{"compound": "La5Au6In7", "space_group": "Amm2", "method": "r2SCAN", "G-modulus [GPa]": 32, "elastic modulus (E) [GPa]": 85}
{"compound": "YZrBi", "space_group": "I4/mmm", "method": "r2SCAN", "G-modulus [GPa]": 39.6, "elastic modulus (E) [GPa]": 101}
{"compound": "TiPt2Zn", "space_group": "I4/mmm", "method": "r2SCAN", "G-modulus [GPa]": 85, "elastic modulus (E) [GPa]": 225}
{"compound": "Si3CON2", "space_group": "Pmc21", "method": "r2SCAN", "G-modulus [GPa]": 108, "elastic modulus (E) [GPa]": 261}
{"compound": "ZnCo2F6", "space_group": "Immm", "method": "r2SCAN+rVV10", "G-modulus [GPa]": 41, "elastic modulus (E) [GPa]": 114}
{"compound": "V7O3", "space_group": "C2/m", "system": "no spin", "method": "r2SCAN", "G-modulus [GPa]": 101, "elastic modulus (E) [GPa]": 266}
{"compound": "RbNaLi2O2", "space_group": "P4/nmm", "method": "r2SCAN", "G-modulus [GPa]": 20, "elastic modulus (E) [GPa]": 49}
{"compound": "AgReS4", "space_group": "I222", "method": "r2SCAN+rVV10", "G-modulus [GPa]": 11, "elastic modulus (E) [GPa]": 29}
{"compound": "SrGaSn", "space_group": "P63/mmc", "method": "r2SCAN", "G-modulus [GPa]": 30.3, "elastic modulus (E) [GPa]": 74}
{"compound": "thorium brannerite (ThTi2O6)", "method": "r2SCAN", "G-modulus [GPa]": 69, "elastic modulus (E) [GPa]": 182}
{"compound": "NbFeAs", "space_group": "Pnma", "method": "PBE", "G-modulus [GPa]": 101, "elastic modulus (E) [GPa]": 262}
{"compound": "VO2(M2)", "space_group": "C2/m", "method": "r2SCAN+U", "G-modulus [GPa]": 100.7, "elastic modulus (E) [GPa]": 262}
{"compound": "Ga2SO2(SO4)2F2", "space_group": "P1", "method": "r2SCAN+rVV10", "G-modulus [GPa]": 19.9, "elastic modulus (E) [GPa]": 50.1}
{"compound": "CaNiF6", "space_group": "R-3", "method": "r2SCAN", "G-modulus [GPa]": 22, "elastic modulus (E) [GPa]": 58}
{"compound": "B2 PtAl", "system": "no spin", "method": "PBE", "G-modulus [GPa]": 33, "elastic modulus (E) [GPa]": 93}
{"compound": "RbCuCrF6", "space_group": "Pnma", "method": "r2SCAN+rVV10", "G-modulus [GPa]": 20, "elastic modulus (E) [GPa]": 55}